Task: estimate the r2SCAN result for Pd2MnSn (Fm-3m).
Answer: average phonon frequency of the Pd atoms 97 cm^-1, average phonon frequency of the Mn atoms 164 cm^-1 and average phonon frequency of the Sn atoms 129 cm^-1

Q: What does r2SCAN give for Te2O5 (P21)?
A: The peak center of the strongest Raman line is 779 cm^-1, the percentage share of the strongest Raman line in the spectrum's area is 33, the Raman efficiency (strongest line) is 830 ×10⁻⁹ per cm per sr, the Raman efficiency summed over all modes is 2500 ×10⁻⁹ per cm per sr and the Tr(ε∞)/3 is 4.27.

Task: estimate the r2SCAN + SOC result for CaLaCuSe2S (Cmcm).
Answer: intrinsic thermopower at 900 K with a scattering rate proportional to the density of states -767 μV/K

Q: What does r2SCAN give for layered perovskite La2Ti2O7 (P21) (T/K = 300)?
A: The phonon thermal conductivity in the a direction inside one 100 nm grain is 2.3 W m-1 K-1, the lattice thermal conductivity along the b axis within a single 100 nm grain is 1.7 W m-1 K-1 and the intragrain lattice thermal conductivity along c for a grain size of 100 nm is 0.99 W m-1 K-1.